{"formula": "rutile GeO2 (P42/mnm) with F on 3.12% of the O sites (2.2×10²¹ cm⁻³)", "case": "periodic array of neutral dopants, at the undoped r2SCAN lattice, site symmetry mm2", "xc": "r²SCAN", "remark": "not checked against measurements", "mean bond distance between the fluorine atom and its first neighbours [angstrom]": 2.031, "shortest nearest-neighbour bond length at the fluorine atom [angstrom]": 2.022, "largest first-shell F–neighbor separation [angstrom]": 2.049, "displacement of the F atom from its ideal lattice site [angstrom]": 0.01, "mean radius R_1 of the replaced atom's first coordination shell in the dopant-free host [angstrom]": 1.888}